Computed values

Task: estimate the HSE06 hybrid DFT result for the As$_{Si}$-Mg$_{Si}$ complex in α-quartz SiO$_2$ in P3$_2$21 (most stable configuration of each charge state) (remark: not checked against measurements).
Answer: transition level above valence band (0/-1) 2.17 eV, pressure coefficient of the transition level's height above the valence band (0/-1) -55 meV/GPa and pressure coefficient of the transition level's depth below the conduction band (0/-1) 160 meV/GPa

Q: What does r2SCAN meta-GGA give for the Sc$_{Hf}$-Cu$_{i}$ complex in m-HfO$_2$ (net magnetization 0 μB (q = +2), 1 μB (q = +1)) (remark: this method missed its lab check)?
A: The transition level above valence band (+2/+1) is 0.57 eV and the transition level below conduction band (+2/+1) is 4.01 eV.

Task: estimate the DD-r2SCAN result for the Al$_{La}$-Ge$_{La}$ complex in hexagonal La$_2$O$_3$ in P$\bar{3}$m1 (most stable configuration of each charge state) (remark: its two charges lie on unlike sites or axes; not checked against measurements).
Answer: transition level above valence band (-1/-3) 5.01 eV

Q: What does DD-r2SCAN give for a F atom occupying a C lattice site complexed with a vanadium atom occupying a Si lattice site in 4H-SiC (most stable configuration of each charge state) (remark: its two charges lie on unlike sites or axes; not checked against measurements)?
A: The transition level above valence band (+2/0) is 1.65 eV, the pressure coefficient of the transition level's height above the valence band (+2/0) is 4 meV/GPa and the pressure coefficient of the transition level's depth below the conduction band (+2/0) is -1 meV/GPa.